First-principles data

Q: What does HSE12s give for orthorhombic InAlPSb (Pmm2, #25)?
A: The average volume per atom is 27.0 Å³ per atom.

Task: estimate the MVS result for Sn7C (Pmm2).
Answer: mean density of states in a window of roughly ±0.2 eV centred on E_F 0.085 states/eV per atom

Task: estimate the DD-RSH-CAM result for rhombohedral Cs3PS3 (R3m, #160) (-1.5% strain applied along the [1-100] axis).
Answer: calculated minimum direct band gap 4.431 eV

Task: estimate the MS1 result for YCoBN (P4/nmm).
Answer: calculated electronic band gap 0.00 eV

Task: estimate the GFN1-xTB (tight binding) result for monoclinic In4SbP3 (Cm, #8) (remark: without LO-TO splitting).
Answer: ω_max(Γ) 335 cm-1

Q: What does DFT-r2SCAN give for trigonal BaMgLi2V2O8 (P-3, #147) (remark: without LO-TO splitting)?
A: The ω_max(Γ) is 882 cm-1.

Task: estimate the DFT-r2SCAN result for hexagonal TiPdGe (P-6m2, #187).
Answer: ab-plane electron-phonon resistivity at room temperature 41.21 μΩ cm, phonon-limited electrical resistivity ρ_c at room temperature 14.18 μΩ cm, electron-phonon coupling strength λ 0.260 and 300 K electron mean free path 7.846 nm

Q: What does DFT-PBEsol give for tetragonal TiMo4Al3 (I4/mmm, #139)?
A: The E_f is -0.10 eV atom⁻¹.

Task: estimate the DFT-PBEsol result for tetragonal Cu3Al (I4/mmm, #139).
Answer: average volume per atom 12.0 Å³ per atom

Q: What does DFT-PBEsol give for trigonal Ga4PAs3 (P3m1, #156)?
A: The average volume per atom is 22.0 Å³ per atom.

Task: estimate the DFT-PBEsol result for rhombohedral In2Al2P3As (R3m, #160) ((0001)-plane biaxial strain: +3%, cell clamped out of plane).
Answer: strain energy 21.39 meV/atom and ⟨σ_∥⟩ (tension positive) 4.561 GPa

Q: What does DFT (LDA) give for Al4AsSb3 (Amm2) (at 2 GPa)?
A: The calculated electronic band gap is 0.45 eV.

Q: What does DFT (LDA) give for cubic Ba2TiSnSe6 (Fm-3m, #225) (remark: without LO-TO splitting)?
A: The ω_max(Γ) is 241 cm-1.

Task: estimate the SevenNet-0+D3(BJ) (machine-learned potential) result for chalcopyrite ZnSiSb2.
Answer: average volume per atom 27.1 Å³ per atom

Q: What does SevenNet-l3i5 (machine-learned potential) give for trigonal Mg2HgZn3Se6 (P3m1, #156)?
A: The softest optical mode frequency at q = 0 (negative if unstable) is 21.85 cm-1.

Task: estimate the DFT-HSE06 result for orthorhombic Ba2Rh2Zn (Immm, #71).
Answer: mean density of states in a window of roughly ±0.2 eV centred on E_F 0.326 states/eV per atom

Task: estimate the MACE-MPA-0 (machine-learned potential) result for D022 NbAl3.
Answer: softest optical mode frequency at q = 0 (negative if unstable) 188.5 cm-1

Q: What does DFT-PBEsol give for HgPb2ZnTe4 (C2/m)?
A: The softest optical mode frequency at q = 0 (negative if unstable) is 31.23 cm-1.

Task: estimate the vdW-DF-C09 result for LaAuOSe (P4/nmm).
Answer: E_f -2.00 eV atom⁻¹

Q: What does DFT-HSE06 give for RhIn2 (Fm-3m)?
A: The mean density of states in a window of roughly ±0.2 eV centred on E_F is 0.424 states/eV per atom, the average Fermi velocity is 10.55 10⁵ m/s, the G_VRH is 31.93 GPa, the Hill Young's modulus E_H is 86.99 GPa, the C11 is 148.7 GPa and the C12 is 83.72 GPa.

Task: estimate the DFT-PBEsol result for hexagonal Zn4InGaO7 (P6_3/mmc, #194) ((0001)-plane biaxial strain: +1.2%) (remark: doubtful).
Answer: mean electronic dielectric constant ε_∞ 4.841 and n_∞ (orientational average) 2.200

Q: What does DFT-PBEsol give for tetragonal TiPt6Pd (P4/mmm, #123) (at p = 15 GPa)?
A: The softest optical mode frequency at q = 0 (negative if unstable) is 95.63 cm-1.

Task: estimate the PET-OMAD-S (machine-learned potential) result for trigonal Pd9Al2Sn (P-3m1, #164).
Answer: G_VRH 55.57 GPa, Hill Young's modulus E_H 150.6 GPa, highest zone-center phonon frequency of the computed cell 235.7 cm-1, Voigt-Reuss-Hill Poisson ratio ν_VRH 0.355, longitudinal sound velocity v_l (polycrystalline) 4.817 km s⁻¹ and polycrystalline shear wave velocity 2.286 km s⁻¹

Q: What does PET-OMat-S (machine-learned potential) give for monoclinic La3Bi6SbAs2 (C2/m, #12) ((010)-plane biaxial strain: +1%) (remark: doubtful: it relaxed to a cell whose proportions differ from the given one's by over 8%)?
A: The average volume per atom is 30.3 Å³ per atom.